Calculated properties

Task: estimate the r²SCAN result for Ba$_7$Bi$_6$InO$_{21}$ (barium bismuth indium oxide) [No. 148].
Answer: photon-energy span of the optically clear window above the lowest-lying plasmon mode 0.80 eV, width of the energy window where the principal components of Re ε differ in sign 0.00 eV, chroma √(a*² + b*²) 17, CIELAB lightness 32, colour coordinate a* -5 and CIELAB yellow-blue coordinate b* -16

Task: estimate the r²SCAN+rVV10 result for the As$_3$Ca$_2$GaInPt (01$\bar{1}$3) surface [No. 156].
Answer: surface formation energy 0.9 J/m²

Task: estimate the rev-vdW-DF2 result for KMg2SbP [P4/nmm].
Answer: volume 25 Å^3/atom

Task: estimate the HSE06 result for La$_2$CdPdO$_6$ (lanthanum cadmium palladium oxide) [No. 14].
Answer: magnetic moment per atom 0.0 μB/atom

Task: estimate the r²SCAN result for LaAg4Zn4In4 [I4/mcm].
Answer: bulk modulus 80 GPa

Q: What does r²SCAN give for TiSn$_3$O$_8$ (titanium tin oxide) [No. 71]?
A: The bulk modulus is 214 GPa.

Task: estimate the r²SCAN result for Zr$_3$Ti$_2$NbO (zirconium titanium niobium oxide) [No. 227].
Answer: bulk modulus 138 GPa

Q: What does HSE06, intrinsic part, bands filled at 300 K give for BiSb$_3$ (bismuth antimonide) [No. 11]?
A: The spin-Hall conductivity (SHC) at the HSE06 level is 553 ħ/e S/cm and the σ$_{SH}$ (HSE06, spin ∥ spin current) is 283 ħ/e S/cm.

Task: estimate the PBEsol result for AsNi$_2$S [No. 187].
Answer: bulk modulus 156 GPa

Q: What does r²SCANh give for CdSb2 [P41212]?
A: The calculated minimum direct energy gap is 1.27 eV, the calculated energy gap including spin-orbit interaction is 1.20 eV, the density is 5.51 g cm⁻³ and the ΔE vs. competing phases is -11 meV per atom.

Q: What does derived from displacements and Berry phases for the dielectric response (r²SCAN+U+rVV10) give for Cu$_2$BeO$_3$ (copper beryllium oxide) [No. 59]?
A: The wavenumber of the lowest infrared-active vibration is 226 1/cm.

Task: estimate the HSE06 result for Ge3SiO8 [Cmmm].
Answer: calculated minimum direct energy gap 4.53 eV, calculated energy gap including spin-orbit interaction 4.53 eV, density 5.83 g cm⁻³ and ΔE vs. competing phases 60 meV per atom

Q: What does Boltzmann equation in r²SCAN, with B's mass set to 27 give for B6TeO12 [Pnnm] (temperature: 300, mass of: B, mass: 27.0)?
A: The coherence fraction κ$_C$/(κ$_P$ + κ$_C$) at 300 K from r2SCAN BTE calculations with one element's mass modified is 1.10 %, the r2SCAN BTE 4ph share of heat-carrying phonon scattering at T = 300 K with mass substitution on one element is 2.3 %, the phonon MFP at 50% κ$_L$ accumulation at 300 K from the r2SCAN BTE with the atomic mass of one element modified is 161.8 nm, the a-axis lattice thermal conductivity κ$_{lat}$ at 300 K with mass substitution on one element (r2SCAN, phonon BTE) is 26.61 W/m·K, the b-axis lattice thermal conductivity at 300 K (BTE, r2SCAN) with the atomic mass of one element changed is 35.47 W/m·K and the c-axis lattice thermal conductivity at 300 K from the Boltzmann transport equation in r2SCAN with the atomic mass of one element altered is 28.13 W/m·K.

Task: estimate the r²SCAN+rVV10 result for ZnAl2S4 [Fd-3m].
Answer: splitting between the lowest and next conduction bands at the conduction band minimum 0.00 eV, smallest energy separation to the next band among states near the valence band maximum 0.00 eV, smallest principal effective mass of holes 0.73 mₑ, hole effective mass in the heaviest direction 0.73 mₑ, absolute VBM offset between spin channels 0.00 eV and separation ΔE between the top valence band and the next lower band at the hole band edge 0.33 eV

Q: What does r²SCAN+rVV10 give for NaGaTe3 [Pnma]?
A: The bulk modulus is 23 GPa.

Task: estimate the r²SCAN result for GeO$_4$Sn [No. 65].
Answer: magnetic moment per atom 0.0 μB/atom

Task: estimate the AMSET (r²SCAN's bands fitted to HSE06's, with spin-orbit coupling) result for germania [No. 141] (temperature: 300, bands: hse06, carriers: electrons, doping: 19).
Answer: n-type carrier mobility at 300 K computed with AMSET 349 cm² V⁻¹ s⁻¹, AMSET-calculated n-type mobility at 300 K along the axis with the second-highest mobility 359 cm² V⁻¹ s⁻¹, relative contribution of polar optical phonons to electron scattering in the pure crystal at 300 K 86 %, inverse electron lifetime due to polar phonons in the impurity-free crystal at 300 K 14.3 per ps, electron drift mobility μ computed using AMSET at a carrier density of 10¹⁹ cm⁻³ and 300 K 160 cm² V⁻¹ s⁻¹ and n-type electrical conductivity from AMSET at a carrier density of 10¹⁹ cm⁻³ and T = 300 K 257 S/cm

Q: What does r²SCAN, for the best-conducting or the mean polarisation give for intermetallic Tb$_4$HfAl$_{15}$ [No. 166] (remark: above a zero of ε1 at 0.67 eV that is too damped to count)?
A: The energy of the first plasmon for the polarisation of highest conductivity or averaged over polarisations is 15.34 eV.

Task: estimate the r²SCAN result for intermetallic La$_5$Rh$_3$ [No. 62].
Answer: charge-current spin polarization P$_j$ (majority spin positive) 0.00 %, lowest Drude plasma frequency in any crystal direction 1.55 eV, maximum plasma frequency over all directions 1.82 eV, resistivity–MFP product 39.0 10⁻¹⁶ Ω m², (ρλ)_min (best transport axis) 34.2 10⁻¹⁶ Ω m² and worst-axis ρλ product 45.4 10⁻¹⁶ Ω m²

Q: What does r²SCAN+rVV10, without spin-orbit coupling, over all directions give for AgAlGeO$_4$ [No. 82]?
A: The conduction-band effective mass is 0.38 mₑ.

Q: What does r²SCAN+rVV10 give for MgHgSb$_4$ (magnesium mercury antimonide) [No. 22]?
A: The heat of formation is -0.1 eV per atom.

Task: estimate the Boltzmann equation in the hybrid HSE06 result for Pb3Y2Si3O12 [P63/m] (temperature: 300).
Answer: mean fractional phonon linewidth ⟨Γ/ω⟩ at T = 300 K from HSE06 23.3 %

Task: estimate the Boltzmann equation in PET-MAD, on a structure that the potential relaxed and DFT didn't result for CaO [Fm-3m] (temperature: 300, grain: 20).
Answer: wave-like tunneling fraction of κ$_L$ at 300 K from the Boltzmann transport equation with a machine learning potential 0.56 %, relative contribution of four-phonon processes to the scattering of heat-carrying modes at 300 K, from the Boltzmann transport equation with a machine-learned potential 10.0 %, thermal-conductivity-weighted median phonon mean free path at 300 K from the BTE with a machine-learning interatomic potential 31.5 nm, κ$_L$ along a at 300 K (MLIP, BTE) 27.21 W/m·K, MLIP-BTE κ$_l$ ∥ b at 300 K 27.21 W/m·K and lattice thermal conductivity along [001] at 300 K obtained by solving the BTE with MLIP force constants 27.21 W/m·K
Measurements on CaO (rock salt, Fm-3m) find a thermal conductivity of 29 W/(m K) (293 K).

Task: estimate the r²SCAN+U+rVV10 result for KCoO$_2$ (potassium cobalt oxide) [No. 122].
Answer: modulus of rigidity (G) 30 GPa and Young's modulus E 78 GPa